Formula	Symmetry	System	Method	Remark	Result
MgO (magnesium oxide)	-	phosphorus in an interstitial position	r2SCAN	this charge state isn't settled	Bader charge on P for defect charge state q = +5 3.82 e; Bader charge on P for defect charge state q = +3 2.26 e; Bader charge on P for defect charge state q = 0 -0.18 e; Bader charge on P for defect charge state q = -1 -0.84 e
molybdenite (MoS2)	P63/mmc, #194	phosphorus-on-molybdenum substitution	r2SCAN+rVV10	-	Bader charge on P for defect charge state q = 0 0.74 e; Bader charge on P for defect charge state q = -1 0.73 e